DFT results

compound & symmetry & system & theory & remark & result \\
\hline
wurtzite CoO(0001) with 5.7 bridging OH per nm² (a model of cobalt's native oxide) versus methylated amorphous SiO2 (a model of SiOCH), with 2.8 Si-CH3 and 1.4 OH per nm² & - & initial uptake of tricarbonyl(2,3-dimethylbutadiene)ruthenium with no inhibitor, p$_{precursor}$ = 10 Pa & transition-state theory on optB88-vdW//r2SCAN+rVV10 (no better than guessing on published processes) & r2SCAN+rVV10 missed its lab check on sticking probabilities; first steps on ideal surfaces, not a film's selectivity; one patch of a glass that a learned potential made; the slab may have a lower form; this approach missed its lab check on selectivity; this method nearly closes the oxide's gap; uptake on SiOCH may be too low; uptake on oxidised Co may be too low & log10 of the uptake rate on oxidised Co over that on SiOCH (150 °C) 0.4 \\
zinc-blende indium(III) phosphide & - & point defect V$_{\mathrm{P}}$, charge 0, spin 1/2, about D2d symmetry, nucleus: In with 4 P at 2.56 to 2.57 Å, 4.33 Å from the atom with the most spin, mean of 8 alike & DFT-HSE06 & this charge is never the stable one; a mean over unlike nuclei or directions & net spin on the atom (in its Voronoi cell) 0.009 electrons; net s spin on the atom (in its PAW sphere) 0.003 electrons; net p spin on the atom (in its PAW sphere) 0.006 electrons; net d spin on the atom (in its PAW sphere) 0.002 electrons \\
HF-induced splitting of SiH$_{2}$(OH)-SnH$_{3}$ (SiGeSn model cluster) at its Si–Sn bond under aqueous conditions & - & 3 additional explicit water molecules, 1 M etchant, associative mechanism & r2SCAN-D4/SMD//B3LYP-D4 & this method missed its lab check; the change with temperature is unreliable & log10 of the Eyring rate per bond in s⁻¹ (80 °C, 1 mol/L of etchant) 4.0 \\
pristine TiN(100) & - & reaction [C5H7O2]* + Ru(PhEt)(Et-chd) → [C5H7O2]Ru(PhEt)* + Et-chd (Ru(PhEt)(Et-chd) = (1-ethyl-1,4-cyclohexadiene)(ethylbenzene)ruthenium) at a full inhibitor layer of acetylacetone (enol) (bound by Hacac → C5H7O2* + ½ H2; 3.4 per nm²), less one molecule per cell,, supercell area of 1.78 nm² & r2SCAN+rVV10 & not checked against measurements; a spectator ligand has slipped on or left its metal & reaction energy (from the separated reactants to the separated products) 1.64 eV \\
La substituting for Hf paired with an O vacancy at the 180° domain wall on (100) in polar orthorhombic (Pca2₁) HfO$_{2}$ & - & with the tetragonal pattern reversed and the polar layers in register, charge +1, defect at (0, 0, 0) and (0.25, -0.25, -0.25) of the non-polar parent's cell, 3-fold O site, one defect per 51 Å² of wall & r2SCAN on r2SCAN+rVV10 geometries & not checked against measurements; the wall slides freely from some places; the wall is held partway through a step, so it depends on the defects' spacing; uncorrected for its images' field, which can attract the wall & binding energy to the wall (positive if they attract) 0.956 eV \\
atomic H adsorbed on Ru(10-15) precovered with 1.8 PhEt per nm² & - & 1.69 nm² cell, PhEt: ethylbenzene & rev-vdW-DF2 & - & net Bader charge on the adsorbate -0.30 e; work function change on adsorption 0.02 eV; highest harmonic wavenumber of the adsorbate 1230 cm-1 \\
antifluorite Rh$_{2}$As & - & (111) single crystal, transport along [10$\bar{1}$], fully diffuse surface scattering (p = 0) & r2SCAN + a Boltzmann size-effect model & not checked against measurements; its bulk resistivity comes from a calculation that missed its lab check & square-wire resistivity at 295 K (5 nm wide) 26.0 μΩ cm; square-wire resistivity at 295 K (10 nm wide) 15.1 μΩ cm; square-wire resistivity at 295 K (20 nm wide) 9.57 μΩ cm \\
clean Si-Co-Si trilayer-terminated CoSi$_{2}$(111) & - & Si atom (in Cl5Si2; bonded to 2 Cl and Si, and to Co of the surface) of reacted Si2Cl6 (split into Cl5Si2 (on Co) and Cl (on Co and Si)), θ = 0.91 nm⁻² & RPBE ΔSCF on r2SCAN+rVV10 geometries & not checked against measurements; other products may be lower & core-level Si 2p3/2 binding-energy shift (relative to Si bonded to 3 Cl and Si in gaseous Si2Cl6, after adding the adsorbate-free surface's work function) -3.21 eV \\
alpha-quartz SiO2 & P3221 & As on Si's site next to interstitial H, net spin 1 μB at charge +1 and 0 μB at charge 0, in a metastable form at charge 0 & DD-r2SCAN & one charge is never the lowest (negative U); such barriers missed their lab check, and real ones can be far lower & classical capture barrier from the configuration-coordinate curves (hole capture at charge 0) 1.23 eV; Marcus capture barrier (hole capture at charge 0) 0.46 eV \\
pristine MgO(100) & - & surface Mg atom (bonded to 5 O, and to Cl of the adsorbate; level with the adsorbate-free surface's top heavy atom; one of 4 alike) beside intact adsorbed HfCl4, θ = 0.71 nm⁻² & r2SCAN on r2SCAN+rVV10 geometries & a bond of the surface opens & Bader charge of Mg (ground state) 1.68 e; Bader charge of Mg (with the core hole, counting its charge) 2.26 e \\
Sc-for-Al and O-for-N co-substitution pair at the (10$\bar{1}$0) 180° domain wall of wurtzite-structure AlN & - & inversion domain boundary of zigzag IDB* type, charge state +1, defect occupying (0.333, 0.667, 0) and (0.333, 0.667, 0.5) in paraelectric-cell coordinates, wall area per defect 93 Å², wall advancing as a flat plane & r2SCAN on r2SCAN+rVV10 geometries & not checked against measurements; uncorrected for its images' field, which can attract the wall & barrier for the wall to step through the defect (easier direction) 3.026 eV; barrier for the wall to step through the defect (harder direction) 3.547 eV; highest overall climb for the wall to pass the defect (easier direction) 3.376 eV; highest overall climb for the wall to pass the defect (harder direction) 3.552 eV \\
dissociation of adsorbed CN into C and N adatoms on Rh(111) at an initial N coverage of 6.0 nm⁻² & - & A = 1.01 nm² & harmonic transition-state theory on rev-vdW-DF2 & this method missed its lab check on clean surfaces' barriers; the layer has a lower arrangement that the search missed & log10 of the forward rate constant in s⁻¹ (200 °C) -11.6; log10 of the forward rate constant in s⁻¹ (300 °C) -7.5; log10 of the forward rate constant in s⁻¹ (400 °C) -4.6 \\
gaseous AlMe(AsH3) & - & name: (arsine)(methyl)aluminium & ωB97M-V without VV10//ωB97X-D3(BJ) & not checked against measurements & mean static electronic polarizability 14.9 Å³ \\
ferroelectric orthorhombic hafnium dioxide & - & point defect F$_{\mathrm{O}}$, 3-fold Hf-coordinated O site, mean distance 2.10 Å, total magnetic moment 1 μB for q = 0 and 0 μB for q = -1, metastable configuration for q = 0 & HISS & one charge is never the lowest (negative U); such values missed their lab check & emission width at 0 K (hole capture at charge -1) 0.49 eV \\
gas-phase reaction Si(OMe)3(SMe) → Si(OMe)3 + SMe & - & - & r2SCAN-D4//PBE0-D3(BJ) & not checked against measurements & bond dissociation enthalpy at 298 K 367.3 kJ/mol \\
the reaction MoH2Cp2(g) + 5 N2H4(g) → Mo(s) + 10 HCN(g) + 11 H2(g) & - & - & r2SCAN+rVV10//rev-vdW-DF2 & this method missed its lab check, putting depositions too far uphill & electronic reaction energy 12.44 eV; reaction free energy with each gas at 1 bar (200 °C) -0.62 eV; reaction free energy with each gas at 1 bar (300 °C) -2.74 eV; reaction free energy with each gas at 1 bar (400 °C) -4.89 eV \\